{"formula": "4H-SiC", "sg": "P63mc", "case": "Cl on C's site next to Si on C's site, 4H polytype, charge +2, spin 1/2, on the hexagonal site of C and the quasi-cubic site of C, about Cs symmetry, nucleus: Cl with 4 Si at 2.23 to 2.54 Å, part of the defect, 2.54 Å from the atom with the most spin", "xc": "HSE06", "remark": "the isotropic part lacks core polarization; in a test radical the isotropic part was over 25% off the all-electron value", "principal ³⁵Cl hyperfine value (smallest in size) [MHz]": 64.9, "principal ³⁵Cl hyperfine value (middle in size) [MHz]": 64.9, "principal ³⁵Cl hyperfine value (largest in size) [MHz]": 69.4}